bare α-Al2O3(0001), Al atom (bonded to 3 C, and to 3 O of the surface) of intact adsorbed AlMe3, coverage 0.73 per nm²; HSE06 ΔSCF on r2SCAN+rVV10 geometries (remark: its lab check passed, but had no case like this; at best metastable, as a reacted form is lower); Al 2p3/2 binding energy shift relative to the substrate peak 1.25 eV